First-principles data

With transition-state theory on PBE0-D3(BJ), we obtain for the gas-phase reaction AlH2Et → AlH3 + C2H4 (remark: not checked against measurements; the saddle lies below the separated products) a decadic logarithm of k∞ in s⁻¹ at a temperature of 200 °C of -0.4, a decadic logarithm of k∞ in s⁻¹ at a temperature of 300 °C of 1.9 and a decadic logarithm of k∞ in s⁻¹ at a temperature of 400 °C of 3.5.

With rev-vdW-DF2//r²SCAN+rVV10, we obtain for the reaction Zr* + 4 F* + THF(g) → Zr vacancy + ZrF4(THF)(g) at a top Zr atom (originally bonded to 6 F) on β-ZrF4(100) (1.54 nm² cell) (remark: not checked against measurements) an overall reaction energy per atom removed of 1.67 eV.

Calculations on the second transition state in the aqueous oxidation of the Si-Si bond of SiH2(OH)-Si(SiH3)(GeH3)2 (a cluster model of SiGe) by H2O2 (3 further explicit waters, etchant at 1 mol/L, multistep oxidation; at this point: 2 H transfers) with B3LYP-D4/C-PCM yield a Si(central)–Si(leaving) bond length of 2.396 Å and a magnitude of the unstable-mode frequency of 485 1/cm.

Calculations on substitutional Ga solute on the Ge site at a coherent (111) twin boundary in cubic Ge (Fd-3m, no. 227) (0 charge state, dopant plus its carrier as at high doping levels, with respect to its bulk site) with PBEsol on rescaled r²SCAN geometries (VASP) (remark: not checked against measurements) yield an E_seg (hexagonal stacking, 1.2 Å from the fault midplane) of 0.004 eV, an E_seg (cubic stacking, 2.1 Å from the fault midplane) of 0.006 eV and an E_seg (cubic stacking, 4.5 Å from the fault midplane) of -0.003 eV.